Pb1 S1 Se1 Sn1 (Cm, #8), (010) surface plane, 10.6 Å thick film by PET-OMat-S (machine-learned potential) → surface energy 0.32 J/m²
ZnN2H4Te (P21), neutral H vacancy (site 3 of 4), 32-atom cell, from the pure elements by r²SCAN → formation energy 1.70 eV
Hf2Zn2Ga (Cmmm) by GGA-PBEsol → formation energy -0.33 eV per atom
B20 NiSi (P213, #198), Pb atom occupying a Ni lattice site (Pb(Ni)), Pb doping level: 25% by TM → density of states within about 0.4 eV of the Fermi level 0.511 states/eV per atom
Au7CuSn8 (P-3m1) by r²SCAN+SOC → density of states within about 0.4 eV of the Fermi level 0.339 states/eV per atom
Br6 Cr1 Cs2 Li1 (P-3m1, #164) by PBEsol+SOC → largest spin moment on one atom 2.915 μB, largest orbital moment on one atom, in size 0.023 μB
EuCl2 (Pnma), (010) surface, 8.8 Å film by GGA-PBEsol → surface energy 0.22 J/m²
C1 N3 Zr6 (C2, #5) by r²SCAN → volume 14.9 Å³ per atom
As1 Ca1 Pt1 (P-6m2, #187), neutral Pt on the As site (Pt(As)), vs. pure elements, 24 atoms/cell by AM05 (remark: doubtful: it includes the strain energy of another functional's geometry) → formation energy 1.80 eV
Ir2 La1 Sc1 Ti1 (I-4m2, #119), (100) surface plane, 4.3 Å thick film by optB86b-vdW → density of states within about 0.2 eV of the Fermi level 1.020 states/eV per atom
O1 P3 Zr4 (Cmmm, #65) by r²SCAN → lattice constant a 7.262 Å, lattice constant b 10.26 Å, lattice constant c 3.640 Å, density 5.805 g/cm³, mean distance to the nearest neighbour 2.499 Å, mean distance from Zr to its 6 nearest neighbours 2.571 Å
Al1 Ti1 (Pmma, #51), Hf atom occupying a Ti lattice site (Hf(Ti)) (next to 6 Al and 6 Ti), 1 in every 16 substituted by PET-MAD-S 1.6 (machine-learned potential) → substitution energy 0.34 eV
KCdSbCl6 (P312) by GGA-PBEsol → bulk modulus 15 GPa
Sr2VN3 (C2/c) by GGA-PBEsol → formation energy -1.24 eV per atom
Ca2 H6 Li1 Tc1 (Fm-3m, #225), neutral O in an interstitial position (O(i)), cell size N_atoms = 40 by GGA-PBEsol → theoretical widest gap near the Fermi level 1.649 eV, theoretical gap between filled and empty levels 1.649 eV
Al6 Rh1 Zn2 (P-62m, #189), (10-10) surface plane, 6.1 Å thick film by HSE03 → theoretical band gap 0.00 eV
Co1 Ru1 Sc6 (I4/mmm, #139) by HSE06 → magnetic moment 0.38 μB per atom
Ba2AuP, (110) film, about 8 Å thick (on the ordered crystal's own axes) by GGA-PBEsol → electron affinity 2.69 eV
Mn1 Se8 Ti4 (F-43m, #216) by r²SCAN → density of states within about 0.4 eV of the Fermi level 0.495 states/eV per atom, spin polarisation near the Fermi level 78.06 %, largest spin moment on one atom 4.298 μB
Heusler MnCo2Si, Ir atom occupying a Mn lattice site (Ir(Mn)), 1 in every 8 substituted by GAM (remark: doubtful: it includes the strain energy of another functional's geometry) → substitution energy 1.62 eV
Mg2 Si1 (Fm-3m, #225), Se atom occupying a Mg lattice site (Se(Mg)), 1 in every 16 substituted by CAM-B3LYP (remark: doubtful) → theoretical widest gap near the Fermi level 2.119 eV, theoretical gap between filled and empty levels 2.119 eV; vs experimental value: undoped Mg2 Si1 (cubic, Fm-3m): band gap 0.77 eV
CrB-type NbB (Cmcm, #63), Al atom occupying a B lattice site (Al(B)), 1 in every 14 substituted by r²SCAN → lattice constant a 3.330 Å, lattice constant b 8.818 Å, lattice constant c 3.210 Å, mean distance from the doped site to its 2 nearest neighbours 2.105 Å, change in volume per atom 3.163 %
Ge3 La2 Pt2 (P21/m, #11) by r²SCAN-L → density of states within about 0.4 eV of the Fermi level 0.418 states/eV per atom
Ca2 Mg1 Se3 (Immm, #71), (100) surface plane, 6.1 Å thick film by HSE06 → surface energy 0.91 J/m²